When a C dopant on a N site (CN) (next to 4 Sc and 2 Y) in YSc$_{2}$N$_{3}$ in Pmmn, #59 (x_C = 8.33%) is calculated with r²SCAN (remark: doubtful: the moment doesn't fit the electron count, so bands are partly filled on this k-mesh), the net spin magnetic moment per cell is 0.529 Bohr magnetons and the maximum site-projected spin moment is 0.247 Bohr magnetons. We ran AM05 on a neutral S vacancy defect (VS) (site 1 of 2) in ordered Rb$_{0.5}$K$_{0.5}$ScS$_{2}$ in P$\bar{6}$m2, #187 (supercell of 32 atoms) (remark: doubtful) and found that its net spin magnetic moment per cell is 0.265 Bohr magnetons and its maximum site-projected spin moment is 0.026 Bohr magnetons. We ran DFT-LDA on a Ta dopant on a vanadium site ($\mathrm{Ta_{V}}$) in MgVO$_{3}$ in Cmcm, #63 (1 out of 6) and found that its net spin magnetic moment per cell is 3.999 Bohr magnetons and its maximum site-projected spin moment is 0.948 Bohr magnetons. When a Ge dopant on a Bi site (GeBi) in a sheet of SrBiSe$_{2}$F (1 out of 4) is calculated with DFT-LDA (remark: doubtful), the net spin magnetic moment per cell is 0.000 Bohr magnetons and the maximum site-projected spin moment is 0.000 Bohr magnetons. We ran AM05 on Ir substituting for W in tetragonal WO3 in P4/ncc (1 in 8) (remark: doubtful: the moment doesn't fit the electron count, so bands are partly filled on this k-mesh) and found that its net spin magnetic moment per cell is 1.222 Bohr magnetons and its maximum site-projected spin moment is 0.491 Bohr magnetons. When a Ga dopant on a Si site (GaSi) in a sheet of InSiTe$_{3}$ (1 out of 6) is calculated with r²SCAN, the net spin magnetic moment per cell is 0.989 Bohr magnetons and the maximum site-projected spin moment is 0.047 Bohr magnetons. We ran HSE on a neutral Be vacancy defect (VBe) in BeCdSe$_{2}$ in I$\bar{4}$2d, #122 (supercell of 32 atoms) (remark: doubtful) and found that its net spin magnetic moment per cell is 0.250 Bohr magnetons and its maximum site-projected spin moment is 0.047 Bohr magnetons. When a neutral Mg vacancy in K2MgCl2I2 in I4/mmm (35-atom cell) is calculated with r²SCAN+D4, the net spin magnetic moment per cell is 1.99 Bohr magnetons and the maximum site-projected spin moment is 0.450 Bohr magnetons.